DFT results

DFT-HSE06 gives Ga4NAs2Sb (I-42m, #121) (external pressure of 1.5 GPa) a volume strain ε_V of -1.690 %. DFT-r2SCAN predicts that Ir2Zr2La (I4/mmm, #139) (external pressure of 2 GPa) has a volume strain ε_V of -1.457 %. DFT-r2SCAN predicts that NiRh4 (I4/m, #87) (external pressure of 5 GPa) has a volume strain ε_V of -1.757 %. DFT-r2SCAN gives Zn2NiCoZr2Sc2 (I4mm, #107) (external pressure of 2 GPa) a volume strain ε_V of -1.800 %. DFT-HSE06 predicts that SnZn2SiAs4 (I-42m, #121) (external pressure of 1 GPa) has a volume strain ε_V of -1.402 %. DFT-r2SCAN gives CoIrNb (P63/mmc, #194) (external pressure of 8 GPa) a volume strain ε_V of -2.628 %. DFT-r2SCAN predicts that Hf6PtAl2 (P-62m) (at 6 GPa) has a volume strain ε_V of -4.168 %. DFT-r2SCAN predicts that BiMgK (P4/nmm, #129) (external pressure of 4 GPa) has a volume strain ε_V of -12.23 %.